Within r2SCAN, FeCo₅(112̄0) in P6̄m2 (4.9 Å thick) is found to have an electron work function of 4.50 eV.
A (001)-oriented film of Ca₂CuO₃ (dicalcium cuprate) (with a thickness of about 12 Å) was studied in PBEsol, where its electron work function equals 2.77 eV.
Within r2SCAN, the (010) surface of Hf2CN in C2/m (4.9 Å film) is found to have an electron work function of 3.41 eV.
The (110) surface of WMo in Cmme (6.4 Å film) was studied in PBE+rVV10L, where its electron work function equals 4.39 eV.
4H-elemental silver(0001) in P6₃/mmc (7.0 Å thick) was studied in RPBE, where its electron work function equals 4.39 eV. Experimentally, Ag (phase not stated) has a work function of 4.5 eV (W0 in W = W0 + alpha T, extrapolated to 0 K, thermionic emission).
Within PBEsol, RuNiGeSi(001) in P2₁ (14.1 Å thick) is found to have an electron work function of 4.75 eV.
rutile iridium dioxide(100) (11.4 Å thick) was studied in LDA, where its electron work function equals 6.51 eV.
Within PBEsol, ordered Zn₀.₅Cd₀.₅O(110) in P4/mmm (4.5 Å thick) is found to have an electron work function of 4.74 eV.